We ran DFT (PBE) on a neutral O vacancy in NiO (space group R-3m) (28-atom cell, Ni-rich) and found that its defect formation energy is 1.1 eV.